{"compound": "Pt2Co3NiCu2Ru8", "space_group": "I4mm", "method": "SevenNet-l3i5 (machine-learned potential)", "volume [Å³/atom]": 13}
{"compound": "MgCd₂S₂Se", "space_group": "Imm2", "system": "(100) surface, d_slab = 8.3 Å", "method": "LDA", "electron affinity [eV]": 4.5}